Simulation summary

KMgZnBO3Br2 (R3); HSE; calculated band gap: 5.55 eV
Hg2Mg2S3Se (Pmm2, orthorhombic); GGA-PBEsol; volume: 24.7 Å³ per atom
Rb3NaAuICl2 (Pm, monoclinic); MACE-MPA-0+D3(BJ) (machine-learned potential); shear modulus (Hill average): 6.76 GPa; Young's modulus (Hill average): 17.89 GPa; Poisson's ratio (Hill average): 0.322; longitudinal speed of sound in a polycrystal: 2.582 km/s; transverse speed of sound in a polycrystal: 1.322 km/s; elastic Debye temperature: 133.3 K
Ti4CuAlN2 (P-6m2); GGA-PBEsol; volume: 12.5 Å³ per atom